Calculations on Si2SO3 in Cc (P1 order with 54% unlike pairs) with SevenNet-l3i5 (machine-learned potential) yield a volume of 16.6 Å³ per atom.